ScHgKTe3 (Cmcm) | r²SCAN | atomic volume: 33 Å³ per atom
PbHg2 (Cmmm) | r²SCAN | atomic volume: 27 Å³ per atom